Calculated properties

Task: estimate the r²SCAN+rVV10 result for an isolated Zn adatom on the bare TiC(100) surface (remark: this method missed its lab check on barriers).
Answer: hopping diffusion barrier in the easiest direction 0.064 eV